r²SCAN+rVV10 run on T2-MgAl2C2 (space group P-3m1), (0001) surface finished: ionization energy = 4.0 eV
r²SCAN+rVV10 run on CaNi5 (space group P6/mmm) finished: shear modulus = 74 GPa, Young's modulus = 190 GPa
r²SCAN+rVV10 run on AgSn2Se3 (space group P-3m1), (01-12) surface finished: surface energy = 0.4 J/m²
r²SCAN run on Mg16CdAl12 (space group I-43m) finished: density = 2.40 g/cm³, energy above competing phases = 29 meV/atom, cohesive energy = 2.47 eV/atom, states at Fermi level = 0.31 per eV per atom
r²SCAN run on Er5Pt2Tl4 (space group Pbam), (010) surface finished: surface energy = 1.1 J/m²
HSE run on Cs2AgYBr6 (space group Fm-3m) finished: calculated band gap = 4.6 eV
r²SCAN run on Ba6IrO2 (space group C2/c) finished: largest atomic moment = 0.02 μB, magnetisation = 0.02 T, size of the spin polarisation at Fermi level = 9 %
r²SCAN run on Ra2IrO5 (space group Pnma) (remark: without scattering by spins) finished: lattice thermal conductivity along a at 300 K by the Boltzmann equation in r2SCAN = 1.41 W/(m K), lattice thermal conductivity along b at 300 K by the Boltzmann equation in r2SCAN = 2.36 W/(m K), lattice thermal conductivity along c at 300 K by the Boltzmann equation in r2SCAN = 1.08 W/(m K), mean lattice thermal conductivity with one isotope of each element at 300 K by the Boltzmann equation in r2SCAN = 1.62 W/(m K), lattice thermal conductivity in its best direction at 300 K by the Boltzmann equation in r2SCAN = 2.36 W/(m K)
Boltzmann equation in r²SCAN, with Li's mass set to 63.5 run on chalcopyrite LiInSe2, temperature: 300, mass of: Li, mass: 63.5 finished: share of the lattice thermal conductivity that is tunnelling between modes at 300 K by the Boltzmann equation in r2SCAN, with one element's mass changed = 2.19 %, share of the heat-carrying phonons' scattering that is by four-phonon collisions at 300 K by the Boltzmann equation in r2SCAN, with one element's mass changed = 15.3 %, free path beyond which half of the heat is carried at 300 K by the Boltzmann equation in r2SCAN, with one element's mass changed = 67.8 nm, lattice thermal conductivity along a at 300 K by the Boltzmann equation in r2SCAN, with one element's mass changed = 4.32 W/(m K), lattice thermal conductivity along b at 300 K by the Boltzmann equation in r2SCAN, with one element's mass changed = 4.32 W/(m K), lattice thermal conductivity along c at 300 K by the Boltzmann equation in r2SCAN, with one element's mass changed = 5.85 W/(m K)
Boltzmann equation in r²SCAN, with Hg's mass set to 89.2 run on CuHgInTe3 (space group C2221), temperature: 300, mass of: Hg, mass: 89.2 (remark: without scattering by electrons) finished: lattice thermal conductivity along b at 300 K by the Boltzmann equation in r2SCAN, with one element's mass changed = 2.72 W/(m K), lattice thermal conductivity along c at 300 K by the Boltzmann equation in r2SCAN, with one element's mass changed = 2.81 W/(m K)
the bands' velocities (r²SCAN, with PBEsol's spin-orbit correction) run on LaCuSb2 (space group P4/nmm) finished: plasma energy in r2SCAN, with any correction for spin-orbit coupling = 4.48 eV
r²SCAN run on CuMg2IrO6 (space group R3) finished: formation energy = -1.6 eV per atom
r²SCAN+rVV10 run on C14 HfAl2 (space group P63/mmc) finished: bulk modulus = 130 GPa
r²SCAN+rVV10 run on NbSb3O8 (space group Pc) finished: magnetic moment = 0.0 μB per atom
r²SCAN+rVV10 run on RbCuO (space group I4/mmm) finished: shear modulus = 13 GPa, Young's modulus = 34 GPa
r²SCAN run on TiV6Ge (space group Pm-3), (221) surface finished: surface energy = 2.5 J/m²